Simulation summary

| Compound | System | Method | Remark | Result |
|---|---|---|---|---|
| SiHCl3 adsorbed on the fluorinated α-Al2O3(0001) surface with a bridging F density of 15.3 nm⁻² | adsorbed without dissociation, 0.73/nm² | r2SCAN+rVV10 | - | Bader net charge on the adsorbed molecule or its fragments 0.02 e; adsorption-induced vacuum level shift -0.18 eV |
| AlN(0001) with NH2 on three of every four top Al atoms and NH3 on the fourth, with adsorbed SiH4 | adsorbed without dissociation, 1.00/nm² | r2SCAN+rVV10 | the slab has an unscreened polarization field | Bader net charge on the adsorbed molecule or its fragments -0.01 e; adsorption-induced vacuum level shift 0.11 eV |
| SiIN(CH3)2/HfSi(210) adsorption system (Si-terminated surface, crystal axes chosen so that b < c < a) | - | rev-vdW-DF2 | some starts fell apart, so it may be short-lived | net adsorbate charge (Bader partitioning of the electron density) -0.62 e; work function change upon adsorption at one adsorbate per 1.07 nm² -0.41 eV; top harmonic vibrational frequency of the adsorbed species 3012 cm⁻¹ |
| CH3CH2C adsorbed on the Al-terminated θ-CuAl2(001) surface | - | rev-vdW-DF2 | - | net adsorbate charge (Bader partitioning of the electron density) -1.98 e; work function change upon adsorption at one adsorbate per 1.46 nm² -0.05 eV; top harmonic vibrational frequency of the adsorbed species 2992 cm⁻¹ |
| Ru(EtCp) adsorbed on Ru(10-11) | - | rev-vdW-DF2 | - | net adsorbate charge (Bader partitioning of the electron density) 0.08 e; work function change upon adsorption at one adsorbate per 0.93 nm² -1.02 eV; top harmonic vibrational frequency of the adsorbed species 3155 cm⁻¹ |
| Mo(CO)2 on a tetragonal MoSi2(110) surface terminated by both Mo and Si atoms | - | rev-vdW-DF2 | - | net adsorbate charge (Bader partitioning of the electron density) -0.91 e; work function change upon adsorption at one adsorbate per 1.25 nm² 0.46 eV; top harmonic vibrational frequency of the adsorbed species 1617 cm⁻¹ |
| SiH3(NEt2) adsorbed on Si(100)-(2×1), with one Cl on each dimer atom | adsorbed without dissociation, 0.85/nm² | r2SCAN+rVV10 | - | Bader net charge on the adsorbed molecule or its fragments 0.03 e; adsorption-induced vacuum level shift -0.14 eV |
| cyclo-CCHCH(O)CHCH_ads at the Ir(211) surface | - | rev-vdW-DF2 | - | net adsorbate charge (Bader partitioning of the electron density) -0.74 e; work function change upon adsorption at one adsorbate per 1.09 nm² -0.39 eV; top harmonic vibrational frequency of the adsorbed species 3067 cm⁻¹ |